First-principles data

AgAl₅IrY (C2/m, #12), uniaxial strain ∥ [010]: -2%
functional: r2SCAN
distance from silver to the furthest atom in its first coordination sphere: 2.754 Å
mean ε_trans: 0.635 %